Simulation summary

YIrAl11 (space group #12) | DFT (r2SCAN) | interband ε2 (0.5 eV) 157 | interband ε2 (0.75 eV) 99 | interband ε2 (1 eV) 69 | interband ε2 (1.25 eV) 54 | interband ε2 (1.5 eV) 44 | interband ε2 (2 eV) 28
Sc6PSe3S2 (space group C2/m) | DFT (r2SCAN) | interband ε2 (3 eV) 3.1 | interband ε2 (5 eV) 8.3
NiPtZn3 (space group #15) | DFT (r2SCAN) | interband ε2 (3 eV) 10 | interband ε2 (5 eV) 7.1
Mg4InSn5 (space group #123) | DFT (r2SCAN) | interband ε2 (3 eV) 8.2 | interband ε2 (5 eV) 2.2
Pd6SnSbTe (space group #107) | DFT (r2SCAN) | interband ε2 (3 eV) 7.6 | interband ε2 (5 eV) 5.6
Nb2Pd (space group #69) | DFT (r2SCAN) | interband ε2 (0.5 eV) 59 | interband ε2 (0.75 eV) 50 | interband ε2 (1 eV) 43 | interband ε2 (1.25 eV) 45 | interband ε2 (1.5 eV) 44 | interband ε2 (2 eV) 31
Sc3Rh4Ga8 (space group #225) | DFT (r2SCAN) | interband ε2 (3 eV) 11 | interband ε2 (5 eV) 11
TiVGaC (space group P-6m2) | DFT (r2SCAN) | interband ε2 (0.5 eV) 50 | interband ε2 (0.75 eV) 33 | interband ε2 (1 eV) 36 | interband ε2 (1.25 eV) 27 | interband ε2 (1.5 eV) 24 | interband ε2 (2 eV) 19
Mg2Au4AlSn (space group #166) | DFT (r2SCAN) | interband ε2 (3 eV) 7.3 | interband ε2 (5 eV) 3.4
ZrMo (space group P4/nmm) | DFT (r2SCAN) | interband ε2 (3 eV) 20 | interband ε2 (5 eV) 11
Y3Pd2Cu4 (space group C2/m) | DFT (r2SCAN) | interband ε2 (0.5 eV) 47 | interband ε2 (0.75 eV) 46 | interband ε2 (1 eV) 42 | interband ε2 (1.25 eV) 26 | interband ε2 (1.5 eV) 18 | interband ε2 (2 eV) 9.1
La4SiTe2S (space group #10) | r²SCAN+rVV10 | interband ε2 (3 eV) 6.9 | interband ε2 (5 eV) 8.3
La4BiTe3 (space group #65) | r²SCAN+rVV10 | interband ε2 (3 eV) 6.1 | interband ε2 (5 eV) 9.8
CrMn2Zn (space group #225) | DFT (r2SCAN) | interband ε2 (0.5 eV) 42 | interband ε2 (0.75 eV) 36 | interband ε2 (1 eV) 31 | interband ε2 (1.25 eV) 26 | interband ε2 (1.5 eV) 15 | interband ε2 (2 eV) 6.4
YMgPt4Ga2 (space group R-3m) | DFT (r2SCAN) | interband ε2 (3 eV) 8.3 | interband ε2 (5 eV) 6.2
TaMoSb (space group P4/nmm) | r²SCAN+rVV10 | interband ε2 (0.5 eV) 45 | interband ε2 (0.75 eV) 41 | interband ε2 (1 eV) 42 | interband ε2 (1.25 eV) 30 | interband ε2 (1.5 eV) 28 | interband ε2 (2 eV) 31